Calculated properties

We ran HISS+SOC on AgAuHf in P4/nmm, No. 129 and found that its density of states within about 0.2 eV of the Fermi energy is 0.408 states/eV per atom.
When a thin (100)-oriented layer of BiCa2Pd2 (thickness: approx. 8 Å, indexing: ordered cell, substitution: Sr for outermost Ca) is calculated with r2SCAN (remark: doubtful), the density of states within about 0.2 eV of the Fermi energy is 0.327 states/eV per atom.
When the (10-10) face of As2In3P in P-3m1, No. 164 (film 13.7 angstroms in thickness) is calculated with r2SCAN, the density of states within about 0.2 eV of the Fermi energy is 0.457 states/eV per atom.
We ran HSE03 on HfN4NbZr2 in P4/mmm, No. 123 and found that its density of states within about 0.2 eV of the Fermi energy is 0.318 states/eV per atom.